Formula, System, Method, Remark, Result
atomic H adsorbed on bare C54-TiSi2(001), coverage 0.64 per nm², r²SCAN+rVV10, "the thin slab distorts; the surface is metastable, as it has a lower form", length of the shortest adsorbate-to-surface H-Ti bond 1.99 angstrom; length of the shortest adsorbate-to-surface H-Si bond 1.66 angstrom
SiMe4 adsorbed on bare TiN(100), "coverage 0.86 per nm², intact", r²SCAN+rVV10, -, length of the shortest adsorbate-to-surface H-Ti bond 2.44 angstrom